{"compound": "Sr2AsCl", "space_group": "#166", "method": "r2SCAN+SOC", "remark": "doubtful: it includes the strain energy of another functional's geometry", "heat of formation [eV per atom]": -1.97}
{"compound": "VSnPt2Se8", "space_group": "#12", "system": "two-dimensional (2D) nanosheet, 1L", "method": "rVV10", "heat of formation [eV per atom]": -0.24}
{"compound": "CoNiAgSb4", "space_group": "#12", "method": "MACE-MPA-0 (machine-learned potential)", "heat of formation [eV per atom]": -0.05}
{"compound": "AlGa5Si6P6", "space_group": "#8", "method": "DFT-r2SCAN", "heat of formation [eV per atom]": -0.34}
{"compound": "LaAg2Al2", "space_group": "P4/nmm", "method": "PET-MAD-S 1.6 (machine-learned potential)", "heat of formation [eV per atom]": -0.40}
{"compound": "Ti2PdSi2", "space_group": "#127", "method": "DFT-HSE06", "heat of formation [eV per atom]": -0.88}
{"compound": "ZnB2C8N8", "space_group": "P-3m1", "method": "PET-OMAD-S+D3(BJ) (machine-learned potential)", "heat of formation [eV per atom]": 0.28}
{"compound": "Ti2RuCoSi2", "space_group": "Pmn21", "method": "r2SCAN+rVV10", "heat of formation [eV per atom]": -0.81}
{"compound": "Cu6Al", "space_group": "#166", "method": "DFT-r2SCAN", "heat of formation [eV per atom]": -0.01}
{"compound": "Ca2MgS3", "space_group": "P-3m1", "method": "r2SCAN+rVV10", "heat of formation [eV per atom]": -2.26}
{"compound": "Zr3B4", "space_group": "Immm", "method": "r2SCAN+rVV10", "heat of formation [eV per atom]": -0.90}
{"compound": "BaMg6Ag3Au", "space_group": "#187", "method": "DFT-r2SCAN", "heat of formation [eV per atom]": -0.29}
{"compound": "WTe2", "space_group": "Pmn21", "method": "rev-vdW-DF2", "heat of formation [eV per atom]": 0.00, "expt.": "formation enthalpy = -38 kJ/mol (single crystal, 298.15 K, fluorine combustion calorimetry)"}
{"compound": "Ca6SeTe4S", "space_group": "#12", "method": "DFT-PBEsol", "heat of formation [eV per atom]": -1.78}
{"compound": "CaSnO3", "space_group": "R-3", "method": "SCAN+rVV10", "remark": "doubtful: it includes the strain energy of another functional's geometry", "heat of formation [eV per atom]": -2.57}
{"compound": "RhSb3Se4S4", "space_group": "#12", "method": "rMS-RPBEl", "remark": "doubtful: it includes the strain energy of another functional's geometry", "heat of formation [eV per atom]": -0.12}